Crystal, Symmetry, System, Theory, Elastic strain energy [meV per atom], "Average in-plane normal stress (+ tensile, − compressive) [GPa]"
Ti4AlN3, #194, +1% equibiaxial strain in (0001), DFT (PBEsol), 3.186, 4.673